Computed values

bare (0001)-oriented cobalt surface, surface Co atom (bonded to 9 Co, and to N and 3 Si of the adsorbate; level with the adsorbate-free surface's top heavy atom) beside reacted trisilylamine (split into H8NSi3 (on Co) and H (on Co)), areal coverage of 1.19 per square nanometer by r²SCAN+rVV10 (remark: other products may be lower) -> lower end of the Co–Co bond-length range 2.38 Å, maximum Co–Co bond length 2.53 Å, bond length between surface Co and adsorbate N 2.23 Å, min. Co-Si bond length (Si in adsorbate) 2.51 Å, longest Co–Si bond length to the adsorbate 2.66 Å